r²SCAN gives tetragonal Cu₈O₇ (I-4m2, no. 119) a root mean square atomic displacement (Cu, ∥ c, 298 K) of 0.089 Å, an rms vibrational amplitude of copper in a direction perpendicular to c at 298 K of 0.103 Å, a root mean square atomic displacement (O, ∥ c, 298 K) of 0.086 Å and an rms vibrational amplitude of oxygen in a direction perpendicular to c at 298 K of 0.109 Å. r²SCAN predicts that orthorhombic ScNaP₂S₆ (Fdd2, no. 43) has an rms displacement of Na along the a axis at 298 K of 0.185 Å, a r.m.s. amplitude of vibration of sodium parallel to the b axis at 298 K of 0.192 Å, a root mean square atomic displacement (Na, ∥ c, 298 K) of 0.165 Å, an rms displacement of Sc along the a axis at 298 K of 0.144 Å, a r.m.s. amplitude of vibration of scandium parallel to the b axis at 298 K of 0.124 Å and a root mean square atomic displacement (Sc, ∥ c, 298 K) of 0.107 Å. r²SCAN gives Cu2ZnSnSe3S (Cm) an rms displacement of Sn along the a axis at 298 K of 0.097 Å, a r.m.s. amplitude of vibration of tin parallel to the b axis at 298 K of 0.096 Å, a root mean square atomic displacement (Sn, ∥ c, 298 K) of 0.096 Å, an rms displacement of Se along the a axis at 298 K of 0.103 Å, a r.m.s. amplitude of vibration of selenium parallel to the b axis at 298 K of 0.099 Å and a root mean square atomic displacement (Se, ∥ c, 298 K) of 0.098 Å. r²SCAN+U predicts that Mg2FeRuO6 (R3) has a root mean square atomic displacement (Mg, ∥ c, 298 K) of 0.073 Å, an rms vibrational amplitude of magnesium in a direction perpendicular to c at 298 K of 0.069 Å, a root mean square atomic displacement (Fe, ∥ c, 298 K) of 0.064 Å, an rms vibrational amplitude of iron in a direction perpendicular to c at 298 K of 0.063 Å, a root mean square atomic displacement (Ru, ∥ c, 298 K) of 0.052 Å and an rms vibrational amplitude of ruthenium in a direction perpendicular to c at 298 K of 0.052 Å.